rev-vdW-DF2 run on Al-terminated Al3Ta(110) slab with Sn substituted at one Al site 5.3 Å below the surface finished: Sn height above the topmost atoms of the clean surface = -5.29 angstrom, off-site relaxation distance of tin = 0.05 angstrom, d_min(Sn–Al) = 2.77 angstrom, d_min(Sn–Ta) = 2.89 angstrom, Bader charge of the tin atom = -1.01 e, maximum host-atom displacement = 0.13 angstrom
rev-vdW-DF2 run on Sn replacing one Ni atom at a depth of 3.8 Å in Ni-terminated δ-Ni2Si(100), Sn relaxes to an off-site position, axes chosen so that b < a < c (remark: a host atom moved far off its site) finished: Sn height above the topmost atoms of the clean surface = -1.79 angstrom, off-site relaxation distance of tin = 2.04 angstrom, d_min(Sn–Ni) = 2.46 angstrom, d_min(Sn–Si) = 2.66 angstrom, Bader charge of the tin atom = 0.49 e, maximum host-atom displacement = 1.49 angstrom